First-principles data

Crystal, System, Method, Remark, Result
"dried amorphous SiO2, with strained, exposed Si and 1.4 free OH per nm²", "reaction Ge2H6 → Ge2H5* + H* (with the H going to the surface's O, opening one of the surface's Si-O bonds), 1.45 nm² cell, gas at 10 Pa", transition-state theory on optB88-vdW//r2SCAN+rVV10, r2SCAN+rVV10 missed its lab check on sticking probabilities; one patch of a glass that a learned potential made; the slab has a lower form, Arrhenius E_a of the reaction from the adsorbed state at 250 °C 1.33 eV; base-10 logarithm of the unimolecular rate constant from the adsorbed state in s⁻¹ at 250 °C 0.0; log10(k_−1/s⁻¹) for the reverse step at 250 °C -5.4; log10 of the reaction probability at 250 °C -10.5
clean (110) facet of W, "reaction HfCp(NMe2)3 → C11H22HfN3* + H* (by C-H scission; HfCp(NMe2)3 = (cyclopentadienyl)tris(dimethylamido)hafnium) at a full inhibitor layer of C6H6 (bound by C6H6 → C6H5* + ½ H2; 2.7 per nm²), 1.48 nm² supercell, gas pressure 10 Pa", transition-state theory on optB88-vdW//r2SCAN+rVV10, not checked against measurements; with estimated vibrations, Arrhenius E_a of the reaction from the adsorbed state at 250 °C 1.39 eV; base-10 logarithm of the unimolecular rate constant from the adsorbed state in s⁻¹ at 250 °C -5.2; log10 of the reaction probability at 250 °C -15.2
clean TiN(100) surface, "reaction MoO2Cl2 → MoO2Cl* + Cl* at a full inhibitor layer of trichloro(propyl)silane (bound by Si(nPr)Cl3 → SiC3H7Cl2* + Cl*; 1.7 per nm²), less one molecule per cell,, 1.78 nm² supercell, gas pressure 10 Pa", transition-state theory on rev-vdW-DF2//r2SCAN+rVV10, not checked against measurements; its electronic state is in doubt; with estimated vibrations, "Arrhenius E_a of the reaction from the adsorbed state at 400 °C 1.12 eV; base-10 logarithm of the unimolecular rate constant from the adsorbed state in s⁻¹ at 400 °C 4.9; log10(k_−1/s⁻¹) for the reverse step at 400 °C 11.1; log10(r_fwd / s⁻¹) per site at 400 °C, reverse reaction neglected 4.1"
non-crystalline Si3N4 with 4.3 surface NH2 and 4.3 surface NH per square nanometer, "reaction [C5H7O2]* + Mo(CO)6 → [C5H7O2]Mo(CO)5* + CO at a full inhibitor layer of acetylacetone (enol) (bound by Hacac + NH2* → C5H7O2* + NH3; 3.4 per nm²), less one molecule per cell,, 1.16 nm² supercell, gas pressure 10 Pa", transition-state theory on optB88-vdW//r2SCAN+rVV10, not checked against measurements; an unconfirmed saddle; its edge-sharing tetrahedra may be unusually reactive; one patch of a glass that a learned potential made; the slab has a lower form; with estimated vibrations, Arrhenius E_a of the reaction from the adsorbed state at 250 °C 1.22 eV; base-10 logarithm of the unimolecular rate constant from the adsorbed state in s⁻¹ at 250 °C 0.8; log10(k_−1/s⁻¹) for the reverse step at 250 °C 5.7; log10 of the reaction probability at 250 °C -8.2
amorphous Al2O3 with 7.2×10¹⁴ OH/cm², "reaction O-H* + AlMe2(OiPr) → O-AlMe(OiPr)* + CH4 (AlMe2(OiPr) = isopropoxodimethylaluminium) at a full inhibitor layer of aniline (bound by aniline + OH* → C6H6N* + H2O; 4.5 per nm²), less one molecule per cell,, 1.11 nm² supercell, gas pressure 10 Pa", transition-state theory on ωB97M-V//r2SCAN+rVV10, not checked against measurements; an unconfirmed saddle; one patch of a glass that a learned potential made; other bonds change too; the slab has a lower form; with estimated vibrations, Arrhenius E_a of the reaction from the adsorbed state at 250 °C 0.58 eV; base-10 logarithm of the unimolecular rate constant from the adsorbed state in s⁻¹ at 250 °C 6.9; log10(k_−1/s⁻¹) for the reverse step at 250 °C 1.4; log10 of the reaction probability at 250 °C -5.4
amorphous HfO2 with 6.7×10¹⁴ OH/cm², "reaction O-H* + HfCp(NMe2)3 → O-Hf(C5H5)(NMe2)2* + HNMe2 (HfCp(NMe2)3 = (cyclopentadienyl)tris(dimethylamido)hafnium) at a full inhibitor layer of acetylacetone (enol) (bound by Hacac + OH* → C5H7O2* + H2O; 3.3 per nm²), less one molecule per cell,, 1.19 nm² supercell, gas pressure 10 Pa", transition-state theory on ωB97M-V//r2SCAN+rVV10, "not checked against measurements; a surface atom is drawn up, over an unknown barrier; an unconfirmed saddle; one patch of a glass that a learned potential made; with estimated vibrations", Arrhenius E_a of the reaction from the adsorbed state at 250 °C 1.58 eV; base-10 logarithm of the unimolecular rate constant from the adsorbed state in s⁻¹ at 250 °C -4.6; log10(k_−1/s⁻¹) for the reverse step at 250 °C 9.8; log10 of the reaction probability at 250 °C -16.8
clean (0001) facet of Ru, "reaction [C7H5O]* + Hf(NMe2)4 → NMe2* + [C7H5O]Hf(NMe2)3* (Hf(NMe2)4 = tetrakis(dimethylamido)hafnium) at a full inhibitor layer of benzaldehyde (bound by benzaldehyde → C7H5O* + ½ H2; 2.5 per nm²), less one molecule per cell,, 1.57 nm² supercell, gas pressure 10 Pa", transition-state theory on optB88-vdW//r2SCAN+rVV10, "not checked against measurements; from a constrained structure, not a true saddle; the true top may be higher; with estimated vibrations", "Arrhenius E_a of the reaction from the adsorbed state at 250 °C 0.11 eV; base-10 logarithm of the unimolecular rate constant from the adsorbed state in s⁻¹ at 250 °C 12.0; log10(k_−1/s⁻¹) for the reverse step at 250 °C 4.3; log10(r_fwd / s⁻¹) per site at 250 °C, reverse reaction neglected 3.1"